First-principles data

An O atom (neighbours Zn at 2.01 Å (which has 4 O), Zn at 2.10 Å (4 O), In at 2.13 Å (4 O), In at 2.28 Å (6 O); 2.85 Å from the defect) at an O vacancy (charge 0; the missing O was bonded to 1 In, 1 Ga and 2 Zn; nearest metals Ga at 1.6 Å, Zn at 1.8 Å, In at 2.2 Å, Zn at 2.6 Å and Ga at 3.5 Å) in amorphous InGaZnO$_4$ with a low mass density of 5.53 g cm⁻³ was studied in r2SCAN with half a core hole (remark: such values missed their lab check; a learned potential made the glass), where its ΔE$_{onset}$ (O K-edge XAS, relative to the same atom without the defect) equals -0.36 eV and its O K-edge XAS centroid shift vs. the same atom in the defect-free structure equals -0.19 eV.

An O atom (of a hydroxyl; neighbours Ga at 1.97 Å (which has 5 O), In at 2.22 Å (6 O), In at 2.47 Å (6 O); H at 0.975 Å; 0.97 Å from the defect) at interstitial H (charge +1; as a hydroxyl; nearest metals Ga at 2.4 Å, In at 2.6 Å, Ga at 2.7 Å, Ga at 2.7 Å and In at 3.2 Å) in a-InGaZnO (In:Ga:Zn = 3:2:1) was studied in r2SCAN with a full core hole (remark: such values missed their lab check; a learned potential made the glass), where its ΔE$_{onset}$ (O K-edge XAS, relative to the same atom without the defect) equals 2.21 eV and its O K-edge XAS centroid shift vs. the same atom in the defect-free structure equals 0.89 eV.